Simulation summary

| formula | space group | system | method | remark | energy of formation [eV] |
|---|---|---|---|---|---|
| Na3Ca2BiO6 | Fddd, No. 70 | neutral Ca monovacancy (VCa), 24-atom cell, chemical potentials of the pure elements | WC | - | 9.66 |
| Tl2HgSiTe4 | I-42m, No. 121 | neutral H interstitial (H_i), 32-atom cell, chemical potentials of the pure elements | r2SCAN+rVV10 | - | 0.91 |
| Fe4CoNi11 | C2/m | neutral Fe vacancy (next to 1 Co and 11 Ni), 48-atom cell, from the pure elements | GGA-PBEsol | - | 1.88 |
| magnesium boron nitride | P4/mmm, No. 123 | neutral Mg monovacancy (VMg) (5-fold site), 56-atom cell, chemical potentials of the pure elements | HSE | doubtful: it includes the strain energy of another functional's geometry | 3.98 |
| Hf2RuSi2 | C2/m, No. 12 | neutral Hf monovacancy (VHf) (15-fold site), 30-atom cell, chemical potentials of the pure elements | DFT-LDA | doubtful: it includes the strain energy of another functional's geometry | 4.22 |
| Mg3Y2 | P4/mmm, No. 123 | neutral Y monovacancy (VY) (8-fold site), yttrium-rich, 40 atoms/cell | r2SCAN+SOC | doubtful: it includes the strain energy of another functional's geometry | 1.89 |
| Cu3Si2 | R-3m, No. 166 | neutral Si-on-Cu antisite (SiCu) (next to 6 Cu and 6 Si), silicon-rich, 35 atoms/cell | vdW-DF3-opt2 | doubtful: it includes the strain energy of another functional's geometry | 1.33 |
| TaNb2Fe8Al | P3m1, No. 156 | neutral Nb monovacancy (VNb) (next to 1 Al, 12 Fe and 3 Ta), 36-atom cell, chemical potentials of the pure elements | GGA-PBEsol | - | 3.61 |
| Sc3Pt4In | R-3m, No. 166 | neutral Sc-on-In antisite (ScIn), 32-atom cell, chemical potentials of the pure elements | PET-MAD-S 1.6 (machine-learned potential) | - | -1.11 |
| Ga3Al5As7Sb | Cm, No. 8 | neutral Al-on-As antisite (AlAs) (site 6 of 7), 32-atom cell, chemical potentials of the pure elements | HSE | doubtful: it includes the strain energy of another functional's geometry | 4.10 |
| Mg3Y3Rh2Zn | P31m, No. 157 | neutral O interstitial (O_i), 27-atom cell, chemical potentials of the pure elements | HSE | doubtful: it includes the strain energy of another functional's geometry | -4.22 |
| ordered SnS1.2Se0.8 | P3m1, No. 156 | neutral Sn monovacancy (VSn) (site 1 of 5), 45-atom cell, chemical potentials of the pure elements | r2SCAN+D3(BJ) | - | 5.69 |
| ordered CdS0.4Se0.6 | I-4m2, No. 119 | neutral Cd monovacancy (VCd) (next to 4 Se), 30-atom cell, chemical potentials of the pure elements | r²SCAN | - | 4.03 |
| CaMg8Al4 | C2/m | neutral Ca-on-Mg antisite (14-fold site), 26-atom cell, from the pure elements | HSE | doubtful: it includes the strain energy of another functional's geometry | 0.09 |
| TaWIr6 | P4/mmm, No. 123 | neutral Ir monovacancy (VIr) (site 2 of 2), 32-atom cell, chemical potentials of the pure elements | r2SCAN+SOC | doubtful: it includes the strain energy of another functional's geometry | 2.75 |
| SrAuZn11 | P-1, No. 2 | neutral Zn monovacancy (VZn) (next to 10 Zn), 26-atom cell, chemical potentials of the pure elements | r2SCAN+SOC | doubtful: it includes the strain energy of another functional's geometry | 0.76 |
| Y2ScN3 | Cmc21, No. 36 | neutral H interstitial (H_i), 36-atom cell, chemical potentials of the pure elements | AM05 | doubtful: it includes the strain energy of another functional's geometry | 0.79 |
| YRuAl11 | P-1, No. 2 | neutral N interstitial (N_i), 26-atom cell, chemical potentials of the pure elements | GGA-PBEsol | - | -1.96 |
| rhombohedral potassium niobate | R3m, No. 160 | neutral O interstitial (O_i), 35-atom cell, chemical potentials of the pure elements | MACE-MPA-0 (machine-learned potential) | - | 1.32 |
| LaAg6Al6 | C2/m, No. 12 | neutral Ag monovacancy (VAg) (site 1 of 3), 26-atom cell, chemical potentials of the pure elements | GGA-PBEsol | - | 0.87 |
| Ba2Au3 | R-3m, No. 166 | neutral Ba monovacancy (VBa), gold-rich, 35 atoms/cell | HSE | doubtful: it includes the strain energy of another functional's geometry | 1.09 |
| Rb2TeN2 | C2/c, No. 15 | neutral Te monovacancy (VTe), 30-atom cell, chemical potentials of the pure elements | r2SCAN+rVV10 | doubtful: it includes the strain energy of another functional's geometry | 3.65 |
| HfTa2SnSe8 | P2/m, No. 10 | neutral Ta interstitial (Ta_i), 36-atom cell, chemical potentials of the pure elements | optB88-vdW | doubtful: it includes the strain energy of another functional's geometry | 0.15 |
| MgMn6P4 | P-6m2, No. 187 | neutral P monovacancy (VP) (9-fold site), 33-atom cell, chemical potentials of the pure elements | r2SCAN+rVV10 | - | 3.89 |